Computed values

Task: estimate the ωB97M-V//ωB97X-D3(BJ) result for the reactant complex of the gas-phase reaction Mo((CH3)3CN)2(N(CH3)2)2 + SiH3OH → Mo((CH3)3CNH)((CH3)3CN)(N(CH3)2)2(OSiH3) (singlet; second reactant: a molecular model of a lone silanol, in its smallest model; surface modeled: silica) (remark: not checked against measurements).
Answer: H − H(separated reactants) at 298 K -36.2 kJ/mol

Task: estimate the r²SCAN-D4//ωB97X-D3(BJ) result for an intermediate complex in the ligand exchange WOF4 + AlI3 → WOF3I + AlFI2 in the gas phase (S = 0, old bonds retained and new bonds formed, not on the reaction path) (remark: not checked against measurements).
Answer: H − H(separated reactants) at 298 K -77.5 kJ/mol

Q: What does PBE0-D3(BJ)//ωB97X-D3(BJ) give for the post-reactive complex for RhCl(PF3)2 + SiH(CH3)3 → RhH(PF3)2 + SiCl(CH3)3 (ligand exchange, gas phase) (singlet spin state) (remark: not checked against measurements)?
A: The H − H(separated reactants) at 298 K is -109.2 kJ/mol.

Task: estimate the PBE0-D3(BJ)//ωB97X-D3(BJ) result for the pre-reaction complex of the gas-phase protolysis AlFI2 + HI → AlI3 + HF (singlet spin state) (remark: not checked against measurements).
Answer: H − H(separated reactants) at 298 K -36.3 kJ/mol

Q: What does ωB97M-V//ωB97X-D3(BJ) give for the post-reactive complex for MoH(O)2Cl + AlH3 → MoH2(O)2 + AlH2Cl (ligand exchange, gas phase) (singlet spin state) (remark: not checked against measurements)?
A: The H − H(separated reactants) at 298 K is -184.5 kJ/mol.

Task: estimate the ωB97M-V//ωB97X-D3(BJ) result for the reactant complex of the gas-phase abstraction Ru(CH3)Cp(CO)2 + O → Ru(CH2)Cp(CO)2 + OH (triplet) (remark: not checked against measurements).
Answer: H − H(separated reactants) at 298 K -16.7 kJ/mol

Q: What does r²SCAN-D4//ωB97X-D3(BJ) give for the post-reactive complex for RhH2Cl + AlH3 → RhH3 + AlH2Cl (ligand exchange, gas phase) (singlet spin state) (remark: not checked against measurements)?
A: The H − H(separated reactants) at 298 K is -308.5 kJ/mol.

Task: estimate the PW6B95-D3(BJ)//ωB97X-D3(BJ) result for an intermediate of the gas-phase ligand exchange Ti(CH3)CpCl2 + Al(CH3)3 → Ti(CH3)2CpCl + Al(CH3)2Cl (singlet state, old and new bonds both present) (remark: not checked against measurements).
Answer: H − H(separated reactants) at 298 K -29.7 kJ/mol

Q: What does PW6B95-D3(BJ)//ωB97X-D3(BJ) give for the reactant complex of the gas-phase oxidative addition WCp2 + Cl2 → WCp2Cl2 (triplet state) (remark: not checked against measurements; strong spin-orbit coupling is left out)?
A: The H − H(separated reactants) at 298 K is -10.3 kJ/mol.

Task: estimate the PBE0-D3(BJ)//ωB97X-D3(BJ) result for the product complex of the gas-phase silylation Ir(cod)Cp + SiH4 → Ir(SiH3)(cod) + CpH (singlet; cod: 1,5-cyclooctadiene) (remark: not checked against measurements).
Answer: H − H(separated reactants) at 298 K -21.2 kJ/mol

Q: What does PBE0-D3(BJ)//ωB97X-D3(BJ) (ωB97X-V for some structures) give for the post-reaction complex of the abstraction ReF6 + CH3 → ReF5 + CH3F in the gas phase (triplet state) (remark: not checked against measurements; strong spin-orbit coupling is left out)?
A: The H − H(separated reactants) at 298 K is -148.5 kJ/mol.

Task: estimate the PW6B95-D3(BJ)//ωB97X-D3(BJ) result for the post-reaction complex of the abstraction WBr5 + SiCl3 → WBr4 + SiBrCl3 in the gas phase (triplet state) (remark: not checked against measurements; strong spin-orbit coupling is left out).
Answer: H − H(separated reactants) at 298 K -202.9 kJ/mol

Task: estimate the PBE0-D3(BJ)//ωB97X-D3(BJ) result for the product complex of the gas-phase protolysis Mo((CH3)3CN)2(N(CH3)2)2 + HI → Mo((CH3)3CN)2(N(CH3)2)I + HN(CH3)2 (singlet spin state) (remark: not checked against measurements).
Answer: H − H(separated reactants) at 298 K -136.9 kJ/mol

Q: What does PW6B95-D3(BJ)//ωB97X-D3(BJ) give for an intermediate complex in the ligand exchange MoO2Br2 + TiCl4 → MoO2BrCl + TiBrCl3 in the gas phase (singlet, whose only reacting bonds are the old Mo-Br and the new Mo-Cl, off the path) (remark: not checked against measurements)?
A: The H − H(separated reactants) at 298 K is -9.8 kJ/mol.

Q: What does r²SCAN-D4//ωB97X-D3(BJ) give for the prereaction complex for the ligand exchange PtF6(g) + Al(CH3)2Cl(g) → PtClF5(g) + Al(CH3)2F(g) (triplet state) (remark: not checked against measurements; strong spin-orbit coupling is left out)?
A: The H − H(separated reactants) at 298 K is -295.7 kJ/mol.

Task: estimate the PBE0-D3(BJ)//ωB97X-D3(BJ) result for an intermediate of the gas-phase oxidative addition Ru(Me-amd)2(CO) + HI → RuH(Me-amd)2I(CO) (singlet, with both the old and the new bonds; Me-amd: N,N'-dimethylacetamidinate) (remark: not checked against measurements).
Answer: H − H(separated reactants) at 298 K -88.2 kJ/mol